DFT results

| Compound | Symmetry | Method | Largest sphere-integrated spin magnetisation [μB] |
|---|---|---|---|
| Zr<sub>8</sub>Co<sub>2</sub>RhCu intermetallic | C222 | r2SCAN meta-GGA | 1.11 |
| Ti<sub>5</sub>VIr<sub>6</sub> intermetallic | Immm | r2SCAN meta-GGA | 1.50 |
| Hg<sub>2</sub>NiTeO<sub>6</sub> | R-3 | r²SCAN+U | 1.73 |
| iron ruthenium phosphide (FeRu<sub>6</sub>P<sub>4</sub>) | P-6m2 | r2SCAN meta-GGA | 3.50 |